First-principles data

rev-vdW-DF2 gives the surface reaction between Al(CH3)2* and WBr5* giving Al(CH3)2Br* and WBr4* on tungsten (110) (remark: this method missed its lab check; the saddle is mainly another motion than the bond's breaking; a reactant or product has no intact minimum; further bonds break past the saddle) an activation energy relative to the separately adsorbed reactants of 0.15 eV. GGA-PBEsol predicts that monolayer Al2O3 in the α-In2Se3 structure (geometry optimized from a polar guess, CN 4 metal at the bottom and CN 6 metal at the top) (remark: not checked against measurements; another form is lower than the polar one) has an a-axis lattice constant of 2.927 angstrom, a distance between the top and bottom atomic planes of 4.26 angstrom, a height of the central anion above the average metal height of 0.211 angstrom, an out-of-plane 2D polarization (positive upward) of -34.14 pC/m and an electrostatic potential jump across the slab, top minus bottom vacuum of -3.856 V. B3LYP-D4/C-PCM predicts that the fourth transition state in the aqueous cleavage of the Si-Sb bond of SiF3-SbH2 (a cluster model of antimony-doped silicon) by F⁻ (3 further explicit waters, etchant at 1 mol/L, associative path; at this point: H transfer) has a Si–Sb distance to the leaving group of 4.537 angstrom and a magnitude of the imaginary vibrational frequency of 876 cm-1. r2SCAN + T-matrix predicts that a Si interstitial defect (Si(i)) in InAs (defect charge of +2) (remark: not checked against measurements; the defect's scattering is probably a little low; a charged defect's resonance can depend on the cell's size; the host's gap nearly or wholly closes in this functional) has a first (lowest) phonon-scattering resonance frequency, from phase shifts, whether sharp or broad of 2.3 THz. r2SCAN on HSE06 geometries gives a Lu atom occupying a Hf lattice site complexed with a Li interstitial defect (Lu(Hf)–Li(i)) in monoclinic HfO2 [P21/c] (charge +1, spin 1/2, about C1 symmetry, nucleus: O with 2 Hf at 2.14 to 2.16 Å and 1 Lu at 2.31 Å, with the most spin) a ¹⁷O quadrupolar coupling constant CQ of -10.9 MHz and a local spin population from Voronoi analysis of 0.614 electrons. GGA-PBEsol predicts that layered hexagonal (held flat) Al0.75Sc0.25N with Zr on 6.25% of the cation sites and compensating vacancies on 2.08% of the cation sites (clamped to the wurtzite phase's (0001) plane at 0% biaxial strain, one quasi-random Al32Sc12Zr3N48 cell) (remark: not checked against measurements) has an energy referenced to the wurtzite film of 158.6 meV per formula unit. harmonic transition-state theory on rev-vdW-DF2 gives the reaction SiCl3N(C(CH3)(NCH3))(CH3)* → Me-amd* + SiCl3* on Ni/Si-terminated NiSi(010) (axes b < a < c) (Me-amd: N,N'-dimethylacetamidinate) (remark: this method missed its lab check on barriers; the saddle is mainly another motion than the bond's breaking) a log10 of the reverse rate constant in s⁻¹ at 300 °C, per site at unit coverages of -7.0 and a log10 of the fraction of gas-phase collisions with the surface that lead to reaction at 300 °C of -2.8. PBEsol on r2SCAN geometries gives an In atom occupying an Ta site in amorphous Ta50C25N25 (site-averaged) (remark: not checked against measurements; a learned potential made the glass) a ΔE_sub, reference: bulk In, bulk Ta of 3.27 eV.